DFT results

1. fluorinated monoclinic HfO2(001), with 7.6 bridging F per nm², reacted hexafluoroacetylacetone (enol) (split into C5HF6O2 (on Hf) and H (on O)), coverage 0.95 per nm²: r²SCAN on r²SCAN+rVV10 geometries (remark: one of several forms of this termination; the surface is metastable, as it has a lower form; other products may be lower) shift of the vacuum level by the adsorbate (relative to the adsorbate-free surface) -0.48 eV
2. α-cristobalite SiO2(101) surface with 4.9 single silanol groups per nm², adsorbed product of the step O-Sb(OEt)2* + Sb(SiMe3)3 → O-Sb(OEt)(Sb(SiMe3)2)* + SiMe3(OEt) (earlier: Sb(OEt)3 binds at O-H and loses OEt as EtOH), coverage 0.61 per nm²: r²SCAN on r²SCAN+rVV10 geometries (remark: the product may have lower forms) shift of the vacuum level by the adsorbate (relative to the adsorbate-free surface) -0.90 eV
3. amorphous Al2O3 surface at a coverage of 7.2 OH per nm², intact adsorbed Hf(NEtMe)4, coverage 0.45 per nm²: r²SCAN on r²SCAN+rVV10 geometries (remark: one small patch, and a learned potential made the glass; the surface is metastable, as it has a lower form; at best metastable, as a reacted form is lower) shift of the vacuum level by the adsorbate (relative to the adsorbate-free surface) -0.44 eV
4. bare, unpassivated (-111) surface of the monoclinic polymorph of ZrO2, intact adsorbed SiH(NMe2)3, coverage 0.75 per nm²: r²SCAN on r²SCAN+rVV10 geometries shift of the vacuum level by the adsorbate (relative to the adsorbate-free surface) -0.42 eV